Simulation summary

## Cd₃Zn₃S₂Se₄ (space group Pm)
PET-MAD-S 1.6 (machine-learned potential) results
remark: without LO-TO splitting
highest-frequency Γ mode without LO–TO splitting: 305 cm^-1

## antiperovskite La3InN (space group Pm-3m), +1.5% biaxial strain in the (001) plane
DFT (PBEsol) results
remark: without LO-TO splitting
highest-frequency Γ mode without LO–TO splitting: 327 cm^-1

## Pt2NiCo3 (space group C2/m)
EAM (force field) results
remark: without LO-TO splitting
highest-frequency Γ mode without LO–TO splitting: 280 cm^-1

## Na2LiAg3C6 (space group R32)
DFT (PBEsol) results
remark: without LO-TO splitting
highest-frequency Γ mode without LO–TO splitting: 1977 cm^-1